Q: What does SevenNet-l3i5 (machine-learned potential) give for Cu₃Si₂GeP₆ [No. 5]?
A: The bulk modulus K is 89 GPa.

Q: What does PBEsol give for Nb₃Mn₅Co₃Zn [No. 156]?
A: The bulk modulus K is 245 GPa.